{"formula": "HgBr2 (mercury(II) bromide)", "sg": "No. 36", "measured": "band gap 3.6 eV", "xc": "HSE06@PBE", "calculated energy band gap [eV]": 3.3}
{"formula": "Ta4Os2NiPdSn4", "sg": "No. 82", "xc": "HSE06", "calculated energy band gap [eV]": 0.8}
{"formula": "GeSe2", "sg": "I-42d", "case": "+1.6% biaxial strain in the (001) plane", "measured": "unstrained GeSe2 (amorphous): optical gap 2.24 eV (298 K, approximate)", "xc": "TASK", "calculated energy band gap [eV]": 2.6}
{"formula": "HgAlSbSe", "sg": "R3m", "xc": "r2SCAN", "remark": "doubtful: the gap is so narrow that the bands may be crossed or inverted", "calculated energy band gap [eV]": 0.1}
{"formula": "LaNd2SnO", "sg": "P4/mmm", "xc": "HISS", "calculated energy band gap [eV]": 0.0}
{"formula": "La2GeBr2", "sg": "P-3m1", "xc": "HSE06+D3(BJ)", "calculated energy band gap [eV]": 0.6}
{"formula": "Os2BC3", "sg": "Fmm2", "xc": "SCAN+rVV10", "calculated energy band gap [eV]": 0.0}
{"formula": "Li2HgSiS2Se2", "sg": "No. 42", "xc": "BEEF-vdW", "calculated energy band gap [eV]": 1.2}
{"formula": "KCa2BiO5", "sg": "No. 71", "xc": "r2SCAN", "remark": "doubtful: two programs disagree under PBEsol", "calculated energy band gap [eV]": 1.8}
{"formula": "C2Cl4N3P", "sg": "No. 63", "case": "+1.5% biaxial strain in the (010) plane", "xc": "r2SCAN+D3(BJ)", "calculated energy band gap [eV]": 4.0}
{"formula": "AgNiRhCl6", "sg": "No. 162", "case": "on the lattice of KNiRhCl6", "xc": "PBEsol+DMFT", "calculated energy band gap [eV]": 1.0}
{"formula": "AuAg2Sn4", "sg": "No. 12", "case": "-3% biaxial strain in the (001) plane", "xc": "HSE06", "calculated energy band gap [eV]": 0.0}